First-principles data

GeSe, two-dimensional crystal by DFT-PBEsol => valence band maximum below the vacuum level 4.28 eV